With r2SCAN, with independent particles, we obtain for Sc3Ru4Sn (R3, rhombohedral) a film's extinction coefficient k at 365 nm of 2.88 and a film's refractive index n at 365 nm of 3.18. With r2SCAN, with independent particles, we obtain for Sc2ZrRu3 (P-3m1, trigonal) a film's extinction coefficient k at 365 nm of 2.55 and a film's refractive index n at 365 nm of 3.79. With r2SCAN with the gap of HSE06, with independent particles, we obtain for HgGe5Si2SbAs (P3m1, trigonal) a film's extinction coefficient k at 365 nm of 2.10 and a film's refractive index n at 365 nm of 4.14. Calculations on ScWB3 (Cmcm, orthorhombic) with r2SCAN, with independent particles yield a film's extinction coefficient k at 365 nm of 2.12 and a film's refractive index n at 365 nm of 2.87. With r2SCAN with the gap of HSE06, with independent particles, we obtain for LiSrAlSb2 (P3m1, trigonal) a film's extinction coefficient k at 365 nm of 2.28 and a film's refractive index n at 365 nm of 3.89. Calculations on Ca6Al4Sb7As (Pm, monoclinic) with r2SCAN with the gap of HSE06, with independent particles yield a film's extinction coefficient k at 365 nm of 2.40 and a film's refractive index n at 365 nm of 4.07. With r2SCAN with the gap of HSE06, with independent particles, we obtain for LiScIrSb (F-43m) a film's extinction coefficient k at 365 nm of 2.29 and a film's refractive index n at 365 nm of 3.54. Calculations on VWP4 (Cm, monoclinic) with r2SCAN, with independent particles yield a film's extinction coefficient k at 365 nm of 2.19 and a film's refractive index n at 365 nm of 4.24. With r2SCAN, with independent particles, we obtain for C11b NbSi2 (I4/mmm, tetragonal) a film's extinction coefficient k at 365 nm of 2.33 and a film's refractive index n at 365 nm of 3.69. Calculations on Os2TiAl (P63/mmc, hexagonal) with r2SCAN, with independent particles yield a film's extinction coefficient k at 365 nm of 2.73 and a film's refractive index n at 365 nm of 2.52. With r2SCAN with the gap of HSE06, with independent particles, we obtain for Ta2Ir2InSb (I-42d, tetragonal) a film's extinction coefficient k at 365 nm of 3.25 and a film's refractive index n at 365 nm of 4.40. Calculations on LiIn3AlGeSb3 (Pmn21, orthorhombic) with r2SCAN with the gap of HSE06, with independent particles yield a film's extinction coefficient k at 365 nm of 3.19 and a film's refractive index n at 365 nm of 3.67. Calculations on Ta2NbVIr4Ge4 (I-42m) with r2SCAN with the gap of HSE06, with independent particles yield a film's extinction coefficient k at 365 nm of 2.38 and a film's refractive index n at 365 nm of 4.11. Calculations on RhVO4 (Pnc2, orthorhombic) with r2SCAN+U with the gap of HSE06, with independent particles yield a film's extinction coefficient k at 365 nm of 1.94 and a film's refractive index n at 365 nm of 2.75. Calculations on Ta2NiRu3Zn2 (Pn-3m, cubic) with r2SCAN, with independent particles yield a film's extinction coefficient k at 365 nm of 3.42 and a film's refractive index n at 365 nm of 4.01. With r2SCAN, with independent particles, we obtain for Li5Ag4GeSb2 (P3m1, trigonal) a film's extinction coefficient k at 365 nm of 2.60 and a film's refractive index n at 365 nm of 3.48.